Simulation summary

According to optB88-vdW, Ba3PbO (Pm-3m) (on the lattice of Sr3PbO) has a bulk modulus of 86 GPa.

According to HSE06+D3(BJ)-ATM, Ba2CaTi3O9 (Cmmm) (+2.4% shear strain between [001] and [100]) has a theoretical band gap of 3.24 eV.

According to SevenNet-0+D3(BJ) (machine-learned potential), B2NP (Pmm2) (at 1.5 GPa) (remark: doubtful: it relaxed to a cell whose proportions differ from the given one's by over 8%) has a volume of 12.0 Å³/atom.

According to DFT (PBEsol), Rb2Au2Zr2PN3 (Fmm2) has a theoretical band gap of 0.56 eV.